Computed values

[r2SCAN+rVV10 with independent particles and G0W0's gap, at long wavelengths] NaInTe2 (I4/mcm): static birefringence Δn (IPA) = 0.295, n(0) (IPA) = 2.77
[r²SCAN] tetragonal LiYO2 (I41/amd): crystallographic density D_x = 4.16 g/cm^3, formation energy ΔE_cp relative to the most competing phases = 30 meV atom⁻¹, E_coh = 5.98 eV per atom [lab value: LiYO2 (phase not stated): density 4.12 g/cm³]
[isotropic Eliashberg theory in r2SCAN] TcBe2 (Fd-3m): r2SCAN-based critical temperature within the isotropic Migdal–Eliashberg formalism = 1.8 K
[r²SCAN] InSCl (R3m) (remark: or more): effective hole mass m_h* along the direction of largest mass = 50 m₀
[r²SCAN] Mg3Hg (P63/mmc): crystallographic density D_x = 5.50 g/cm^3, formation energy ΔE_cp relative to the most competing phases = 5 meV atom⁻¹, E_coh = 1.56 eV per atom, Fermi-level density of states = 0.30 per eV per atom
[r2SCAN+rVV10] GaAlS3 (Cc): formation energy from the elements = -1.03 eV per atom
[r2SCAN+rVV10] Rb2CuHCl6 (I4/mmm): net spin moment = 0.00 μB per atom
[r²SCAN] CaFeN2 (I-42d): formation energy from the elements = -0.55 eV per atom
[perturbation theory (r2SCAN)] KBeB2N3 (Cmcm), temperature: 300, bands: hse06, carriers: holes, doping: 19: high-frequency dielectric constant used as input to AMSET = 3.2
[r²SCAN] Ca3Y5Cu2Zn2 (P4/mmm): calculated band gap = 0.00 eV
[r2SCAN, for its lowest face] TiNb10Cu (P4mm): specific surface energy = 1.95 J/m^2, WF = 3.97 eV
[r²SCAN] cubic antiperovskite Li3OBr: static dielectric constant ε_0 = 11.5
[r2SCAN+rVV10, harmonic] K6NaAuSe3 (P63mc), element: K: frequency of the lowest-lying optic mode at the Brillouin-zone centre (r²SCAN, imaginary taken as negative) = 35 1/cm, maximum Γ-point phonon frequency ω_max (r²SCAN, no non-analytic term correction) = 237 1/cm, r2SCAN minimum phonon frequency ω_min over cell-doubling modes (< 0 if imaginary) = 18 1/cm, largest imaginary phonon frequency (r2SCAN, given as negative, 0 if none) = 0 1/cm, r²SCAN maximum phonon frequency ω_max = 242 1/cm, average phonon frequency ⟨ω⟩ calculated with r2SCAN = 103 1/cm
[r²SCAN] demicheleite-(Br) (BiSBr): high-frequency dielectric constant ε_∞ (r2SCAN) = 7.32
[HSE] NH4CdCl3 (Pnma): calculated smallest direct band-gap energy E_g,dir = 5.25 eV
[r²SCAN] DyTl3 (P4/mmm) (remark: 4f levels left out): calculated band gap = 0.00 eV
[r2SCAN, of the electrons alone, at long wavelengths] Na4P2O7 (P212121): index of refraction = 1.491, birefringence Δn = 0.023 [lab value: refractive index 1.477 (single crystal, at 589 nm, middle principal value)]
[HSE] Ba2TaSbO6 (R3): calculated band gap = 3.66 eV
[r²SCAN] NbNiB2 (Pnma), (201) slab, spin-restricted: work function Φ = 4.73 eV
[r2SCAN+rVV10] K2SnI6 (I4/m): formation energy from the elements = -0.97 eV per atom
[r²SCAN] Li4PdF2 (P3m1): crystallographic density D_x = 3.65 g/cm^3, E_coh = 3.62 eV per atom, Fermi-level density of states = 0.123 per eV per atom
[GGA-PBEsol] AgSn3P4 (Pm-3m), (110) surface: work function Φ = 4.37 eV
[GGA-PBEsol] Pd2TiTe2 (P-4m2): static dielectric constant ε_0 = 24.3
[r²SCAN] Cu2GaAlSe4 (I-4): formation energy from the elements = -0.66 eV per atom